{"formula": "pristine (001) facet of C54-type TiSi2", "case": "Hf atom (bonded to 4 I, and to 2 Si and 2 Ti of the surface) of intact adsorbed HfI4, coverage 0.64 per nm²", "xc": "r²SCAN+rVV10", "remark": "the thin slab distorts; the surface is metastable, as it has a lower form", "minimum Hf–I bond length [Å]": 2.82, "longest Hf–I bond length [Å]": 3.06, "r(Hf_ads–Si_surf) [Å]": 2.59, "r(Hf_ads–Ti_surf) [Å]": 3.23, "vertical distance above the highest heavy atom of the adsorbate-free surface [Å]": 2.2}
{"formula": "surface of dried amorphous SiO2, with exposed Si atoms under strain and 1.4 free OH per square nanometre", "case": "Hf atom (bonded to 4 I, and to O of the surface) of intact adsorbed HfI4, coverage 0.69 per nm²", "xc": "r²SCAN+rVV10", "remark": "one small patch, and a learned potential made the glass; the surface is metastable, as it has a lower form; at best metastable, as a reacted form is lower", "minimum Hf–I bond length [Å]": 2.67, "longest Hf–I bond length [Å]": 2.76, "r(Hf_ads–O_surf) [Å]": 2.27, "vertical distance above the highest heavy atom of the adsorbate-free surface [Å]": 0.9}
{"formula": "hydroxylated α-Al2O3(0001), with 15.3 bridging OH per nm²", "case": "Hf atom (bonded to 4 I, and to 3 O of the surface) of intact adsorbed HfI4, coverage 0.73 per nm²", "xc": "r²SCAN+rVV10", "minimum Hf–I bond length [Å]": 2.86, "longest Hf–I bond length [Å]": 2.96, "shortest Hf(adsorbate)–O(surface) bond length [Å]": 2.21, "max. Hf-O bond length (adsorbate-substrate) [Å]": 2.28, "vertical distance above the highest heavy atom of the adsorbate-free surface [Å]": 1.7}